Simulation summary

| Crystal | Case | Functional | Remark | Excess activation energy of vacancy-mediated hopping over Ni's own (hop barrier difference less vacancy binding) [eV] |
|---|---|---|---|---|
| Be at an Ni site in a-Ni$_{60}$Nb$_{40}$ | mean of the per-site values | PBEsol on r2SCAN geometries | the same calculation in r2SCAN missed its lab check; a learned potential made the glass; some hops differ from the host atom's; only 2 sites gave a value; sites were chosen for an easy hop of the host's atom | 0.01 |